Formula, Symmetry, Theory, Formation energy from the elements [eV/atom]
rhombohedral NiPd₁₂Cu₆, R3̄, r2SCAN meta-GGA, -0.06
CaSn2S4, Ama2, r2SCAN+rVV10, -1.00
Na2NpCl5, Cmcm, r2SCAN+U, -2.20
tetragonal TbAu₂Si₂, I4/mmm, r2SCAN meta-GGA, -0.61
tetragonal Zr₂CoNiIr₂Al₂, P4̄m2, r2SCAN meta-GGA, -0.81
tetragonal ZrRh₂Ag, P4/mmm, r2SCAN meta-GGA, -0.53
Na4SnSe4, P-421c, r2SCAN+rVV10, -1.08
monoclinic TlCoPuCl₆, Cc, r2SCAN+U, -1.68